Calculated properties

Mg3Zn3Al4N8 (space group C2); PBE; m_e*: 0.23 m0
cinnabar HgTe; r2SCAN (remark: doubtful); m_e*: 0.35 m0; vs experimental value: HgTe (zincblende, F-43m): electron mass 0.028 m_e
Li2TaVO6 (space group R3), +3% uniaxial strain along [0001], other dimensions held; PBE (remark: doubtful); m_e*: 2.52 m0
AlTaO4 (space group #115); PBEsol (remark: doubtful); m_e*: 0.79 m0
YGaAl2N4 (space group P-42m), on the lattice of InGaAl2N4; LDA; m_e*: 0.26 m0
SnGeS2 (space group P4mm); SCAN; m_e*: 0.33 m0
BaCaTi2O6 (space group P4/mmm), +1.5% biaxial strain in the (001) plane; optB88-vdW; m_e*: 0.59 m0
HfZrGe2O8 (space group #82), under biaxial strain of -3% in the (001) plane, other dimensions fixed; PBEsol; m_e*: 0.85 m0
AlSb (space group F-43m), +0.5% uniaxial strain along [111]; PBE+D3 (remark: doubtful: the k-points may have missed a band edge, or a crossing of bands); m_e*: 0.35 m0; vs experimental value: unstrained AlSb (F-43m): electron mass 0.3 m_e (mean value)
Sb3BiSe2Te4, nanosheet; PBE; m_e*: 0.10 m0
1T-HfS2 (space group P-3m1); r2SCAN; m_e*: 0.61 m0
MgZnO2 (space group #156), +2% equibiaxial strain in (0001); LDA; m_e*: 0.28 m0
h-BN, under biaxial strain of -4.5% in the (0001) plane, other dimensions fixed; GFN1-xTB (tight binding); m_e*: 0.67 m0
InAlSb2 (space group #115), -0.5% uniaxial strain parallel to [100]; PBEsol; m_e*: 0.04 m0
calcite-type CdCO3; MS2; m_e*: 0.56 m0
CsCl-type CsI (space group #221); optB88-vdW; m_e*: 0.28 m0; vs experimental value: electron mass 0.42 m_e (CsCl type, band mass, not polaron mass)
W3MoO12 (space group #107), under biaxial strain of -3% in the (001) plane, other dimensions fixed; PBEsol (remark: doubtful); m_e*: 0.23 m0
BaCaHf2O6 (space group #123); PBEsol; m_e*: 0.47 m0
Zn3PbTe4 (space group #186); r2SCAN; m_e*: 0.18 m0
Cd4HgSe5 (space group #119); rSCAN; m_e*: 0.06 m0
SnCSi2O8 (space group C2); PBEsol; m_e*: 0.68 m0
Na4Au2SbAs (space group #38), -1.5% equibiaxial strain in (100); PBEsol (remark: doubtful: the gap is so narrow that the bands may be inverted); m_e*: 0.12 m0
KSrHfBiO6 (space group #131); PBEsol (remark: doubtful); m_e*: 0.30 m0
W4SSe7 (space group #156), -1% uniaxial strain parallel to [11-20]; PBE+D3(BJ) (remark: doubtful); m_e*: 0.49 m0
cubic CsO4Cl, +0.5% uniaxial strain parallel to [110]; PBE; m_e*: 0.57 m0
In2Al3P4As (space group #160); LDA; m_e*: 0.34 m0
In2SbF, nanosheet; RPBE; m_e*: 0.05 m0
WMo3S3Se5 (space group P3m1), +1.6% biaxial strain in the (0001) plane; rev-vdW-DF2 (remark: doubtful: the gap is so narrow that the bands may be inverted); m_e*: 0.74 m0
SnSiO4 (space group #3), +2% uniaxial strain parallel to [010]; PBEsol; m_e*: 0.46 m0
CdZnTe2 (space group #160), +2% uniaxial strain parallel to [11-20]; PBE; m_e*: 0.06 m0
TiSiO4 (space group #216); PBE; m_e*: 3.79 m0
Al3PAs2 (space group #156), under biaxial strain of +1.5% in the (11-20) plane, other dimensions fixed; PBEsol (remark: doubtful); m_e*: 0.33 m0